Computed values

We ran r2SCAN on an O atom (neighbours Zn at 1.90 Å (which has 4 O), In at 2.00 Å (3 O), In at 2.07 Å (5 O); 3.54 Å from the defect) at an O vacancy holding one H (charge 0; as H on metal; the missing O was bonded to 1 In and 3 Zn; nearest metals Zn at 1.9 Å, Zn at 2.1 Å, Zn at 2.3 Å, In at 2.5 Å and Ga at 3.7 Å) in a-InGaZnO4 (cooling rate 270 K/ps) (remark: a learned potential made the glass; the structure isn't a minimum in HSE06; this form is never the stable one in HSE06) and found that its net s spin on the atom (in its PAW sphere) is 0.006 electrons and its net p spin on the atom (in its PAW sphere) is 0.057 electrons.